With B3LYP, we obtain for LuLa$_3$Se$_6$ [No. 58] a formation energy of -2.28 eV per atom.